Hartree-Fock gives SrBa5S2Se4 [C2/m] (remark: doubtful: it includes the strain energy of another functional's geometry) an enthalpy of mixing ΔH_mix from the P-3m1 end members Ba3SSe2 and Sr3SSe2 of 8.506 meV per atom.